Calculated properties

Formula & Space group & System & Theory & Density of states within about 0.2 eV of the Fermi energy [states/eV per atom] \\
\hline
orthorhombic NbW & Cmmm, No. 65 & (010) facet, slab thickness = 6.8 Å & HSE06 & 0.729 \\